Sc6Co2Ru3 [Immm, #71] | GGA-PBEsol (remark: without LO-TO splitting) | highest zone-center phonon: 290 cm⁻¹
K2AuGaF6 [C2/m] | PET-MAD-S 1.6 (machine-learned potential) (remark: without LO-TO splitting) | highest zone-center phonon: 565 cm⁻¹
Ta2CoZn [P4/mmm] | PET-OMat-S (machine-learned potential) (remark: without LO-TO splitting) | highest zone-center phonon: 201 cm⁻¹
CaAgZnSi2 [I-4m2, #119] | GGA-PBEsol (remark: without LO-TO splitting) | highest zone-center phonon: 456 cm⁻¹
YHf2Al4 [I4/mmm] | MACE-MPA-0 (machine-learned potential) (remark: without LO-TO splitting) | highest zone-center phonon: 320 cm⁻¹
SrSbO3 [C2/m, #12] | GGA-PBEsol (remark: without LO-TO splitting) | highest zone-center phonon: 586 cm⁻¹
sudovikovite (platinum diselenide), ε_biax = +2.25% in the (0001) plane | rev-vdW-DF2 (remark: without LO-TO splitting) | highest zone-center phonon: 206 cm⁻¹
VFe2Ni5 [I4/mmm] | r²SCAN (remark: doubtful; without LO-TO splitting) | highest zone-center phonon: 311 cm⁻¹
thortveitite-type manganese pyrovanadate, ε_biax = -0.8% in the (001) plane | r²SCAN (remark: without LO-TO splitting) | highest zone-center phonon: 819 cm⁻¹
Ti3Rh6In2Sn [Immm, #71] | MACE-MPA-0 (machine-learned potential) (remark: without LO-TO splitting) | highest zone-center phonon: 224 cm⁻¹
WRu2Ni [P4/mmm] | MACE-MPA-0 (machine-learned potential) (remark: without LO-TO splitting) | highest zone-center phonon: 206 cm⁻¹
C20H20F6O4PS12 [P-1, #2], under an applied pressure of 1 GPa | r²SCAN+D3(BJ) (remark: without LO-TO splitting) | highest zone-center phonon: 3180 cm⁻¹
Ga6BAs7 [R3m, #160] | PET-MAD-S 1.6 (machine-learned potential) (remark: without LO-TO splitting) | highest zone-center phonon: 621 cm⁻¹
KLiTlSb [R3m, #160] | GGA-PBEsol (remark: without LO-TO splitting) | highest zone-center phonon: 357 cm⁻¹
PbSiO4 [F-43m, #216] | SevenNet-l3i5 (machine-learned potential) (remark: without LO-TO splitting) | highest zone-center phonon: 978 cm⁻¹
Ta3NbW2Cu2 [Pmm2, #25] | MACE-MPA-0 (machine-learned potential) (remark: without LO-TO splitting) | highest zone-center phonon: 187 cm⁻¹
ScBiSe3 [P21/m, #11] | SevenNet-l3i5 (machine-learned potential) (remark: without LO-TO splitting) | highest zone-center phonon: 254 cm⁻¹
CdSnZn2O4 [Pmm2, #25] | MACE-MPA-0 (machine-learned potential) (remark: doubtful: it relaxed to a cell whose proportions differ from the given one's by over 8%; without LO-TO splitting) | highest zone-center phonon: 585 cm⁻¹
Cu2HgGeS2Te2 [Fmm2] | PET-OMAD-S (machine-learned potential) (remark: without LO-TO splitting) | highest zone-center phonon: 304 cm⁻¹
mercuric bromide [Cmc21, #36], under an applied pressure of 1.5 GPa | SevenNet-l3i5+D3(BJ) (machine-learned potential) (remark: without LO-TO splitting) | highest zone-center phonon: 199 cm⁻¹
NaCuC2 [P4/mmm, #123] | SevenNet-0 (machine-learned potential) (remark: without LO-TO splitting) | highest zone-center phonon: 1899 cm⁻¹
NaBeAs [P63/mmc, #194], ε_biax = -2% in the (10-10) plane | r²SCAN (remark: without LO-TO splitting) | highest zone-center phonon: 610 cm⁻¹
Au3Ga [Immm, #71] | MACE-MPA-0 (machine-learned potential) (remark: doubtful: it relaxed to a cell whose proportions differ from the given one's by over 8%; without LO-TO splitting) | highest zone-center phonon: 141 cm⁻¹
Ni5PdIn9 [P31m, #157] | GGA-PBEsol (remark: without LO-TO splitting) | highest zone-center phonon: 230 cm⁻¹
CdZnSe2 [P3m1, #156], (0001) biaxial strain, ε_∥ = -3.6%, ε_⊥ = 0 | Stillinger-Weber (force field) (remark: without LO-TO splitting) | highest zone-center phonon: 340 cm⁻¹
TiCu6Al5 [Cmmm, #65] | GGA-PBEsol (remark: without LO-TO splitting) | highest zone-center phonon: 345 cm⁻¹
Sc4SbS3 [Pmm2, #25] | GGA-PBEsol (remark: without LO-TO splitting) | highest zone-center phonon: 328 cm⁻¹
Pb2HgTe2Cl2 [C2/m, #12] | SevenNet-l3i5 (machine-learned potential) (remark: doubtful: it relaxed to a cell whose proportions differ from the given one's by over 8%; without LO-TO splitting) | highest zone-center phonon: 182 cm⁻¹
BaZn2O3 [Immm, #71] | GGA-PBEsol (remark: without LO-TO splitting) | highest zone-center phonon: 553 cm⁻¹
MnAlSn [P4/nmm, #129] | PET-OMat-S (machine-learned potential) (remark: without LO-TO splitting) | highest zone-center phonon: 285 cm⁻¹
SrAu3Pb [P4/nmm] | SevenNet-0 (machine-learned potential) (remark: without LO-TO splitting) | highest zone-center phonon: 157 cm⁻¹
TiRu8 [I4/mmm, #139] | PET-MAD-S 1.6 (machine-learned potential) (remark: without LO-TO splitting) | highest zone-center phonon: 246 cm⁻¹